DFT results

luzonite Ga0.75Al0.25As, C interstitial defect, an ordered alloy
functional: r²SCAN
remark: the spin is unsure; a lower state may be missing
unpaired electron count at charge +1: 1
unpaired electron count at charge 0: 2
unpaired electron count at charge -1: 1
μ_C in the PAW sphere at defect charge state q = +1: 0.31 Bohr magnetons
μ_C in the PAW sphere at defect charge state q = 0: 0.43 Bohr magnetons
μ_C in the PAW sphere at defect charge state q = -1: 0.36 Bohr magnetons